IBr in Cmcm, on the lattice of ICl | HSE06+D3 | mean distance to the nearest neighbour 2.683 Å | mean distance from the Br site to its 2 nearest neighbours 2.683 Å